PBE0 run on CdAs2 [I4122], +3% biaxial strain in the (001) plane, other dimensions held finished: calculated minimum direct energy gap = 2.219 eV
LDA run on ordered Sn0.5Ge1.5SiN4 [Pm] finished: CBM effective mass = 0.34 mₑ